Computed values

Crystal	System	Method	Remark	Mean O-Ti ICOHP (added O bonded to 5 Ti) [eV]	Mean O-Ti bond order ICOBI (added O bonded to 5 Ti)
initially bare TiN(100), after replacing 11.2 N per nm² by O	0.71 nm² cell	r2SCAN+rVV10	from a provisional projection; the slab may be too thin	-2.49	0.34